C3Mo2NTi2 (R-3m, no. 166) by DFT-PBEsol => B0 318 GPa
Cs3FO4S (P-43m, no. 215) by DFT-PBEsol => B0 27 GPa
ScTi2AlO6 (R3) by SevenNet-l3i5 (machine-learned potential) => B0 197 GPa
ordered Hf0.75Ti0.25S2 (R-3m, no. 166) by rev-vdW-DF2 => B0 38 GPa
In2La4O (I4/mmm, no. 139) by DFT-PBEsol => B0 57 GPa
YAu3O6 (C2/m) by DFT (r2SCAN) => B0 109 GPa
ordered Mg0.5Hg0.5PbAs2 (I-4, no. 82) by DFT-PBEsol => B0 48 GPa
AgBaLiSe2 (Cmme, no. 67) by DFT-PBEsol => B0 45 GPa
Ru2TaTi2V2Zr (P-4m2, no. 115) by PET-OMat-S (machine-learned potential) => B0 148 GPa
Ni3PdSc4 (R-3m, no. 166) by MACE-MPA-0 (machine-learned potential) => B0 107 GPa
Mg2Cd3Se5 (I-4m2) by hybrid DFT (HSE06) => B0 50 GPa
ordered NaNbSe1.5S0.5 (P3m1, no. 156) by DFT (r2SCAN) => B0 73 GPa
Pb3SiO (Pm-3m) by MACE-MPA-0 (machine-learned potential) => B0 74 GPa
Mg4LaAl3 (P4/mmm) by DFT (r2SCAN) => B0 50 GPa
Hg2Se2TeZn (I-4m2, no. 119) by SevenNet-0 (machine-learned potential) => B0 42 GPa
GaLaPtSi (Cmcm, no. 63) by DFT-PBEsol => B0 111 GPa
RuAg4Cu5 (P3m1) by PET-OMat-S (machine-learned potential) => B0 126 GPa
Ba2Lu2Se5 (Ima2) by SevenNet-0 (machine-learned potential) => B0 38 GPa
ScNi2TaO6 (R3) by CAM-B3LYP => B0 197 GPa
CrHf2Pd (Fm-3m, no. 225) by DFT (r2SCAN) => B0 165 GPa
Ag2Ge3HgYb3 (Cm, no. 8) by SevenNet-l3i5 (machine-learned potential) => B0 58 GPa
ordered GeS0.5Se0.25Te0.25 (R3m, no. 160) by PET-OMat-S (machine-learned potential) => B0 34 GPa
double perovskite CoNbO6Sr2 (Fm-3m, no. 225) by PET-OMat-S (machine-learned potential) => B0 155 GPa
PPt5Sn (P4/mmm, no. 123) by DFT-PBEsol => B0 229 GPa